First-principles data

Crystal	Symmetry	System	Method	Result	expt.
Pt2BC2	I4/mmm, No. 139	-	PBEsol	density of states within about 0.2 eV of the Fermi level 0.360 states/eV per atom	-
TaSe2 (tantalum(IV) selenide)	-	atomically thin sheet	PBEsol	density of states within about 0.2 eV of the Fermi level 0.608 states/eV per atom; mean in-plane Young's modulus of the sheet 80.79 N/m	-
alpha′-FeCo	-	-	r²SCAN	density of states within about 0.2 eV of the Fermi level 0.346 states/eV per atom; mean Fermi velocity 6.612 10⁵ m/s; spin polarisation near the Fermi level -24.49 %; largest spin moment on one atom 3.027 μB	ordered moment = 3 μB (CuZn type, for Fe, ordered state)
W2PtAl5	P4/mmm	-	revPBE	density of states within about 0.2 eV of the Fermi level 0.532 states/eV per atom	-
Nb3V2CN4	Amm2, No. 38	(010)-plane biaxial strain: +1.5%	r²SCAN	density of states within about 0.2 eV of the Fermi level 0.405 states/eV per atom; energy relative to the unstrained cell 9.492 meV/atom; mean in-plane stress, positive in tension 10.14 GPa	-
Nb2SiN	P4/mmm	-	TPSS	density of states within about 0.2 eV of the Fermi level 0.611 states/eV per atom; mean Fermi velocity 5.476 10⁵ m/s	-
Sc2ZrAs2S2	Pmmm, No. 47	(010)-plane biaxial strain: -1.5%	LDA	density of states within about 0.2 eV of the Fermi level 0.380 states/eV per atom; energy relative to the unstrained cell 7.951 meV/atom; mean in-plane stress, positive in tension -4.464 GPa	-
RuCo4Cu	C2/m, No. 12	[100] axis strained uniaxially by -2.4%	PBE	density of states within about 0.2 eV of the Fermi level 1.279 states/eV per atom; spin polarisation near the Fermi level -33.02 %; largest spin moment on one atom 1.513 μB; energy relative to the unstrained cell 6.686 meV/atom; uniaxial stress, positive in tension -8.016 GPa	-
MnFe2Co2	Fmmm, No. 69	-3% (001) biaxial strain, out-of-plane dimension fixed	PBEsol	density of states within about 0.2 eV of the Fermi level 1.344 states/eV per atom; spin polarisation near the Fermi level -18.46 %; largest spin moment on one atom 2.198 μB	-
α-titanium	-	(0001)-plane biaxial strain: +0.8%	WC	density of states within about 0.2 eV of the Fermi level 1.067 states/eV per atom; mean Fermi velocity 2.747 10⁵ m/s	-
VSn2S6	P-3m1, No. 164	(0001)-plane biaxial strain: +2%	r2SCAN+D3(BJ)	density of states within about 0.2 eV of the Fermi level 0.337 states/eV per atom; spin polarisation near the Fermi level 90.83 %; largest spin moment on one atom 1.379 μB	-
ScVF6	P-31m, No. 162	-	vdW-DF-cx	density of states within about 0.2 eV of the Fermi level 0.845 states/eV per atom; spin polarisation near the Fermi level 100 %; largest spin moment on one atom 1.785 μB	-
hexagonal BaVSe3	-	AFM, alternating (0001) planes	PBE	density of states within about 0.2 eV of the Fermi level 0.996 states/eV per atom; largest spin moment on one atom 0.862 μB; energy relative to the ferromagnetic start 57.51 meV per V atom	-
Ta4MoC5	C2/m, No. 12	-	PBEsol	density of states within about 0.2 eV of the Fermi level 0.327 states/eV per atom	-
TaMoS4	P-6m2	+1.5% shear strain between [1-100] and [11-20]	PBE+D3(BJ)	density of states within about 0.2 eV of the Fermi level 0.386 states/eV per atom; energy relative to the unstrained cell 1.030 meV/atom; shear stress 1.159 GPa	-
TaNbCN	P6_3mc, No. 186	(0001)-plane biaxial strain: -0.8%	LAK	density of states within about 0.2 eV of the Fermi level 0.280 states/eV per atom	-
CaRh2	Fd-3m, No. 227	7.5 GPa	PBE	density of states within about 0.2 eV of the Fermi level 1.026 states/eV per atom	-
ScNbS4	P2/m, No. 10	-	r²SCAN	density of states within about 0.2 eV of the Fermi level 0.089 states/eV per atom	-
Ruddlesden-Popper Sr2MoO4	-	(100)-plane biaxial strain: +1.6%	PBEsol	density of states within about 0.2 eV of the Fermi level 0.353 states/eV per atom; energy relative to the unstrained cell 6.850 meV/atom; mean in-plane stress, positive in tension 4.843 GPa	-
Pb2ZrNbO6	R3m	-	TPSS	density of states within about 0.2 eV of the Fermi level 0.372 states/eV per atom	-
NiAs-type chromium(II) telluride	P6_3/mmc, No. 194	(0001)-plane biaxial strain: -3%	BLYP	density of states within about 0.2 eV of the Fermi level 0.494 states/eV per atom; mean Fermi velocity 3.439 10⁵ m/s; spin polarisation near the Fermi level 69.82 %; largest spin moment on one atom 3.796 μB; energy relative to the unstrained cell 13.19 meV/atom; mean in-plane stress, positive in tension -2.819 GPa	unstrained CrTe (NiAs type, P63/mmc): ordered moment = 2.45 μB (for Cr)
Ge2SiC	Pmm2	+2% uniaxial strain along [010]	r²SCAN	density of states within about 0.2 eV of the Fermi level 0.203 states/eV per atom; mean Fermi velocity 9.796 10⁵ m/s; energy relative to the unstrained cell 3.354 meV/atom; uniaxial stress, positive in tension 3.148 GPa	-
Ta2TiC3	P-3m1	+3% uniaxial strain along [0001]	PBEsol	density of states within about 0.2 eV of the Fermi level 0.316 states/eV per atom; energy relative to the unstrained cell 13.46 meV/atom; uniaxial stress, positive in tension 13.25 GPa	-
Sb2IrCoO6	P4mm, No. 99	-	BLYP	density of states within about 0.2 eV of the Fermi level 0.692 states/eV per atom; spin polarisation near the Fermi level -46.42 %; largest spin moment on one atom 2.052 μB	-
AgCuAl2	Pmm2, No. 25	[001] axis strained uniaxially by +1.5%	r²SCAN	density of states within about 0.2 eV of the Fermi level 0.229 states/eV per atom; mean Fermi velocity 8.515 10⁵ m/s; energy relative to the unstrained cell 0.911 meV/atom; uniaxial stress, positive in tension 1.523 GPa	-
NiAgCu2	I-4m2, No. 119	[110] axis strained uniaxially by +2.4%	LDA	density of states within about 0.2 eV of the Fermi level 0.449 states/eV per atom; mean Fermi velocity 5.910 10⁵ m/s; energy relative to the unstrained cell 2.941 meV/atom; uniaxial stress, positive in tension 3.144 GPa	-
Co3NiSi4	R3	at 3 GPa	r²SCAN	density of states within about 0.2 eV of the Fermi level 0.371 states/eV per atom	-
Ru5Ni3Ag2	Cmmm, No. 65	-	RPBE	density of states within about 0.2 eV of the Fermi level 1.356 states/eV per atom	-
AuO2 (gold dioxide)	Cmcm, No. 63	-	LDA	density of states within about 0.2 eV of the Fermi level 0.761 states/eV per atom	-
Ni5AuSn2	Amm2, No. 38	[010] axis strained uniaxially by -4.5%	PBE	density of states within about 0.2 eV of the Fermi level 0.535 states/eV per atom	-
B2NAs	P3m1, No. 156	at the lattice parameters of B2NP	PBEsol	density of states within about 0.2 eV of the Fermi level 0.086 states/eV per atom	-
WCrCN	I-4m2, No. 119	-	LAK	density of states within about 0.2 eV of the Fermi level 0.419 states/eV per atom; spin polarisation near the Fermi level 13.04 %; largest spin moment on one atom 2.694 μB	-